beta-Ga2O3, O vacancy complexed with a Ca-on-Ga substitution, charge +3, spin 1, on the Ga site with 4 O at a mean 1.84 Å and the O site with 3 Ga at a mean 1.91 Å, about C1 symmetry, nucleus: Ga with 4 O at 1.81 to 1.91 Å, 1.91 Å from the atom with the most spin, mean of 2 alike by r²SCAN on HSE06 geometries -> nuclear quadrupole coupling constant (NQCC) of gallium-69 29.0 MHz, N↑ − N↓ in the atom's Voronoi cell -0.008 electrons
reaction Al(CH3)3* → Al(CH3)2* + CH3* on Al-terminated θ-CuAl2(001) precovered with 2.2 Me-amd per nm², 1.83 nm² cell, Me-amd: N,N'-dimethylacetamidinate by rev-vdW-DF2 (remark: this method missed its lab check on clean surfaces' barriers; the layer has a lower arrangement that the search missed) -> activation energy from the adsorbed reactant 0.41 eV, reverse activation barrier from the separately adsorbed products 0.65 eV, ETS − E(gas-phase reactant) -0.72 eV
single Pt adatom at a type-A step edge (square microfacet) of Cu(111) by transition-state theory on r²SCAN+rVV10 (remark: this method missed its lab check on barriers; the adatom is metastable, as it's lower once it enters or rearranges the surface; only a scale, as the barrier is under 3 kT) -> per-path rate constant for adatom hopping on the terrace at 25 °C 7.1e+10 s⁻¹, per-path rate constant for adatom hopping on the terrace at 100 °C 1.3e+11 s⁻¹, per-path rate constant for adatom hopping on the terrace at 250 °C 2.5e+11 s⁻¹, per-path rate constant for adatom hopping on the terrace at 400 °C 3.7e+11 s⁻¹
orthorhombic IrSi [#62], W-on-Si substitution by optB86b-vdW on r²SCAN geometries (remark: not checked against measurements) -> solution energy of W relative to bulk W and bulk Si 2.31 eV